Calculated properties

Task: estimate the B3LYP result for ordered Mg₀.₅Hg₀.₄₃₇₅Zn₀.₀₆₂₅O in C2/m, No. 12.
Answer: net magnetization 0.0 μ_B/atom

Task: estimate the G0W0 with spin-orbit coupling result for ordered In₀.₈₇₅Al₀.₁₂₅Sb in F4̄3m, No. 216.
Answer: calculated band gap 0.3 eV

Task: estimate the r2SCAN+U ΔSCF, scaled to measurement result for La₂MgO₂Se₂ in Ibam, No. 72.
Answer: estimated energy of the first Ce³⁺ 4f–5d absorption band 2.88 eV

Q: What does r2SCAN+U+rVV10 give for La₄O₈Pt in C2/m, No. 12?
A: The modulus of rigidity (G) is 43 GPa and the Young's modulus is 117 GPa.